Computed values

[r2SCAN+rVV10 with HSE06 band edges] Ba2HfS2Se2 [No. 139], substitutional N on the S site (remark: further charges may be stable): (0/-) acceptor level above the valence band = 0.61 eV, (0/-) acceptor level below the conduction band = 0.80 eV
[HSE06 hybrid DFT] Mg2AsN3 [Cmc21], interstitial N (remark: further charges may be stable): (3+/2+) triple donor level above the valence band = 0.23 eV, (3+/2+) triple donor level below the conduction band = 3.87 eV, (2+/+) double donor level above the valence band = 0.60 eV, (2+/+) double donor level below the conduction band = 3.50 eV, (+/0) donor level above the valence band = 1.05 eV, (+/0) donor level below the conduction band = 3.05 eV